Calculated properties

Compound & Space group & Case & Theory & DOS near EF (about ±0.4 eV) [states/eV per atom] \\
\hline
SrCu2O3 & P2/m & - & LAK & 0.301 \\
Hf2TaNb3N6 & #156 & Ti_{Hf} center (site 1 of 2), 1 of 8 replaced & hybrid DFT (HSE06) & 0.178 \\
Ga4As3N & #221 & - & SCAN+rVV10 & 0.482 \\
MoReS3Te & #6 & Mo_{i}^0 center, 24-site supercell & v2-sregTM & 0.502 \\